Computed values

crystal; space group; case; functional; remark; surface energy [J/m^2]
FeLaF6; Fm-3m; (001) face, d_slab = 4.3 Å; HSE06; -; 0.61
GaRhLa; P-62m; (10-10) face, d_slab = 18.4 Å; HSE06; doubtful: it includes the strain energy of another functional's geometry; 1.08
Ag6Au7; R-3m; (10-11) face, d_slab = 13.9 Å; r2SCAN; -; 0.85
Ni3PtCo3; P63/m; (0001) face, d_slab = 4.1 Å; EAM (force field); -; 2.14
Pd4Pt4Fe; I4/mmm; (110) face, d_slab = 11.6 Å; PET-OMat-S (machine-learned potential); -; 1.62
Zn2Au4YMg; R-3m; (11-20) face, d_slab = 11.2 Å; HSE06; doubtful: it includes the strain energy of another functional's geometry; 1.03
Sr3As2; Immm; (010) face, d_slab = 6.0 Å; PET-OMAD-S (machine-learned potential); -; 0.36
Al2Pt4LaMg; R-3m; (11-20) face, d_slab = 6.4 Å; r2SCAN; -; 1.36
La4Ag3Sn; I4/mmm; (100) surface, 13.5 Å film; LDA; doubtful: it includes the strain energy of another functional's geometry; 0.89
NiRhNb; Amm2; (100) face, d_slab = 9.6 Å; PET-OMat-S (machine-learned potential); -; 2.28
Bi2ZnO4; C2/m; (010) face, d_slab = 6.8 Å; HSE06; -; 0.49
Hg2MgSSe2; Cmc21; (100) face, d_slab = 12.7 Å; r2SCAN; -; 0.18
InAl2N3; Imm2; (100) surface, 9.6 Å film; TPSS; doubtful: it includes the strain energy of another functional's geometry; 1.89
Zn3Ir2Ca3; Cmcm; (001) face, d_slab = 7.4 Å; MACE-MPA-0 (machine-learned potential); -; 0.74
ordered TaW4.5Mo0.5; P-3m1; (10-10) face, d_slab = 7.8 Å; EAM (force field); -; 2.88
LaNiSiN; P4/nmm; (100) surface, 7.6 Å film; HSE06; doubtful: it includes the strain energy of another functional's geometry; 1.51
ordered Cs0.5K0.5NaTe; P-3m1; (10-10) face, d_slab = 9.3 Å; AM05; doubtful: it includes the strain energy of another functional's geometry; 0.45
Bi4SnSc5; I4/m; (110) face, d_slab = 19.8 Å; r2SCAN; -; 0.81
Au2ScMgSi2; P-6m2; (11-20) face, d_slab = 8.4 Å; HSE06; doubtful: it includes the strain energy of another functional's geometry; 1.41
InBaTeO6; P312; (11-20) face, d_slab = 8.2 Å; HSE06; doubtful: it includes the strain energy of another functional's geometry; 0.89
Nb2CuCS2; P3m1; (11-20) surface, 8.3 Å film; HSE06; doubtful: it includes the strain energy of another functional's geometry; 1.41
Ti2WMoC4; R3m; (11-20) surface, 7.6 Å film; PBEsol; doubtful: the cell isn't fully relaxed; 3.23
AgY3Mg2; P4/mmm; (110) face, d_slab = 7.8 Å; BEEF-vdW; doubtful: it includes the strain energy of another functional's geometry; 1.05
AlYCO; R-3m; (11-20) face, d_slab = 5.2 Å; r²SCAN+D3(BJ)-ATM; -; 2.15